crystal; symmetry; case; method; remark; result
In-Ga-Zn oxide (amorphous, 1:4:1 metal atomic ratio); -; O atom (bonded to 1 In and 2 Ga at 1.82 to 2.21 Å), defect-free, quenched sample 8; r²SCAN; "such values missed their lab check; a learned potential made the glass"; "¹⁷O C_Q 4.92 MHz; η (EFG) 0.64"
polar orthorhombic HfO2 (space group 29) with cation-site La at 6.25% and compensating O vacancies on 1.56% of the O sublattice; -; (111) film at +3% biaxial strain, one quasi-random Hf30La2O63 cell, uniform polarization reversal with oxygen crossing the cation planes, through Pbcm; HSE06 on r2SCAN+rVV10 geometries; not checked against measurements; polarisation switching barrier 195.1 meV per formula unit
4H-silicon carbide; -; gold dopant on a silicon site, 4H polytype, charge -1, spin 1, on the hexagonal site of Si, about Cs symmetry; HSE06; the ground state is unsure; "total spin population on the Au atoms 0.45 electrons; total spin population on the C atoms 1.37 electrons; total spin population on the Si atoms 0.18 electrons"
reaction Ni(tmeda)Cl* → Ni(tmeda)* + Cl* on Ni/Si-terminated NiSi(010) (axes b < a < c); -; tmeda: tetramethylethylenediamine; r2SCAN+rVV10//rev-vdW-DF2; "the same calculation in rev-vdW-DF2 missed its lab check; only an estimate, as no saddle converged"; intrinsic activation energy of the surface step, from the adsorbed reactant 0.31 eV
second intermediate in the aqueous cleavage of the Si-C bond of SiF3-CH2SiH3 (a cluster model of SiC or SiCO) by water (helped by ethylenediamine); -; "3 further explicit waters, etchant at 1 mol/L, associative path; at this point: adduct"; ωB97M-V/SMD//B3LYP-D4; -; "Si-C WBO (bond to leaving group) 0.67; IAO charge on the central Si atom 1.83 e; leaving C atom charge (IAO) -1.10 e"
bond cleavage in N2H4* to yield NH2NH* and H* on Mo(321) with an acetylacetonate adlayer of 1.8 ligands nm⁻²; -; 1.67 nm² cell, acac: acetylacetonate; RPBE//rev-vdW-DF2; the layer has a lower arrangement that the search missed; "intrinsic activation energy of the surface step, from the adsorbed reactant 0.66 eV; E_a,rev (from separately adsorbed products) 1.27 eV"
monolayer MoS2 capped with amorphous Al2O3; -; "S atom (bonded to 1 S at 2.02 Å and 3 Mo at 2.39 to 2.40 Å; bonded to the added S; 1.4 Å into the monolayer MoS2 from the interface) at S on O's site (charge +2; 0.6 Å into the amorphous Al2O3 from the interface) in a stack"; HSE06 on HSE06+D3(BJ) geometries; "one small model of the interface; includes a wider rearrangement of the stack; atoms move off their sites"; q_S (IAO, ground state) 0.16 e
zincblende gallium arsenide; F-43m; tin dopant on a gallium site neighboring a beryllium dopant on a gallium site, charge 0, atom: Be with 4 As at 2.29 to 2.30 Å, part of the defect; HSE06 ΔSCF on r2SCAN geometries; "such values missed their lab check, which had only other elements; one k-point can split like atoms by about 0.3 eV"; Be 1s BE shift referenced to the beryllium-on-gallium defect with charge -1 0.26 eV
the reaction Cu(hfac)* → Cu(CF3C(O)CC(CF3)O)* + H* on Al/Cu-terminated θ-CuAl2(101); -; hfac: hexafluoroacetylacetonate; optB88-vdW//rev-vdW-DF2; "the same calculation in rev-vdW-DF2 missed its lab check; the barrier may be too low, as DFT didn't follow the whole path"; intrinsic activation energy of the surface step, from the adsorbed reactant 1.98 eV
α-aluminum oxide; -; calcium dopant on an aluminum site, charge +2, spin 3/2, about C3 symmetry, nucleus: O with 4 Al at 1.85 to 1.99 Å, 2.65 Å from the atom with the most spin, mean of 3 alike; DD-PBE0 on HSE06 geometries; the ground state is unsure; "¹⁷O A_iso -0.91 MHz; ¹⁷O anisotropic hfi parameter (A∥ − a)/2 -1.12 MHz; quadrupolar coupling constant χ of oxygen-17 2.21 MHz; spin density integrated over the atom's Voronoi cell 0.017 electrons"
SiO2 on (1-100)-oriented SiC (4H polytype); -; "C atom (bonded to 4 Si at 1.86 to 1.90 Å; 2.3 Å from the defect's centre; 3.7 Å into the 4H-SiC from the interface) at interstitial H (charge -1; 5.5 Å into the 4H-SiC from the interface) in a stack"; PBEsol ΔSCF on HSE06 geometries; "atoms' shifts narrowly missed their lab check; one small model of the interface"; "ΔBE(C 1s) vs. the interior average of defect-free 4H-SiC -0.60 eV; C 1s initial-state shift with respect to the average binding energy in the interior of the 4H-SiC without the defect -0.58 eV; C 1s final-state shift with respect to the mean line in the interior of pristine 4H-SiC -0.02 eV"
amorphous In-Zn oxide (In:Zn = 1:2); -; Zn atom (bonded to 4 O at 1.93 to 2.00 Å), defect-free, quenched sample 4; HSE06 on r2SCAN geometries; "such values missed their lab check; a learned potential made the glass"; zinc-67 quadrupolar coupling C_Q -14.7 MHz
second intermediate in the aqueous cleavage of the Ge-N bond of GeF3-NHGe(OH)3 (a cluster model of the oxidised surface of a nitride of Ge) by H2O2 (keeping its O-O bond); -; "3 further explicit waters, etchant at 1 mol/L, associative path; at this point: adduct"; B3LYP-D4/C-PCM; -; "Ge-N bond distance (bond to the leaving group) 1.843 Å; Ge-O bond length (entering group) 1.808 Å; new bond–leaving group bond angle 121 °"
In-Ga-Zn oxide (amorphous, 1:3:6 metal atomic ratio); -; "O atom (neighbours Zn at 1.89 Å (which has 4 O), Zn at 2.02 Å (4 O), Ga at 2.02 Å (5 O), Zn at 2.03 Å (4 O); 3.12 Å from the defect) at an O vacancy with one H 3.6 Å away (charge -1; as H on metal; the missing O was bonded to 4 Zn; the metals nearest to the vacant site are Zn at 1.6 Å, In at 1.6 Å, Zn at 1.9 Å, Zn at 3.3 Å and Zn at 3.5 Å)"; HSE06 on r2SCAN geometries; "such values missed their lab check; a learned potential made the glass; metals trap two of the electrons, and in HSE06 such forms are almost never as stable as charge +1"; "¹⁷O C_Q -1.60 MHz; η (EFG) 0.22"
niobium diboride; P6/mmm; potassium diffusing by the vacancy mechanism, on Nb's site, paired with a vacancy of Nb; r²SCAN; -; "q_Bader(K) at the transition state 0.50 e; μ(K) at the transition state 0 Bohr magnetons; relaxation volume ΔV_rel at the transition state 10.2 Å^3; nearest potassium-boron distance at the transition state 2.49 Å; nearest potassium-niobium distance at the transition state 3.07 Å"
rutile germania; P4_2/mnm; chromium dopant on a germanium site, charge +1, spin 1/2, about D2h symmetry, nucleus: Cr with 6 O at 1.84 to 1.88 Å, part of the defect and with the most spin; DD-PBE0 on HSE06 geometries; not checked against measurements; nuclear quadrupole coupling e²qQ/h of ⁵³Cr -39.8 MHz